Calculated properties

| compound | system | theory | remark | thermochemical onset at 0 K [eV] |
|---|---|---|---|---|
| the gas-phase dissociative ionization e⁻ + SiH(NH2)3 → SiH(NH2)2⁺ + NH2 + 2 e⁻ | - | PBE0-D3(BJ)//ωB97X-D3(BJ) | not checked against measurements | 10.46 |
| dissociative (e,2e) reaction of gas-phase HfF2(OH)2 leading to neutral HfF(OH)2 and the F⁺ ion | - | CCSD(T)//ωB97X-D3(BJ) | not checked against measurements | 24.27 |
| SnH3 + F⁻ channel of DEA to gaseous SnH3F | - | ωB97M-V//ωB97X-D3(BJ) | not checked against measurements | 1.67 |
| the gas-phase dissociative ionization e⁻ + NiOBr → NiO⁺ + Br + 2 e⁻ | - | r²SCAN-D4//ωB97X-D3(BJ) | not checked against measurements | 12.50 |
| gas-phase ion-pair formation e⁻ + SiH3Et → SiH3⁻ + C2H5⁺ + e⁻ | - | CCSD(T)//ωB97X-D3(BJ) | not checked against measurements | 10.28 |
| gas-phase ion-pair formation e⁻ + nBu → nPr⁺ (rearranged) + CH2⁻ + e⁻ | parent molecule: butyl radical | ωB97M-V//ωB97X-D3(BJ) | not checked against measurements | 10.64 |
| gas-phase dissociative electron attachment e⁻ + HfCl2(NEtMe) → HfCl(NEtMe) + Cl⁻ | - | B2GP-PLYP-D3(BJ)//ωB97X-D3(BJ) | not checked against measurements; the spin-orbit correction may lower a closed shell slightly too much | 1.67 |
| e + WO2I → O + WOI+ + 2e (dissociative ionization, gas phase) | - | PBE0-D3(BJ)//ωB97X-D3(BJ) | not checked against measurements | 15.10 |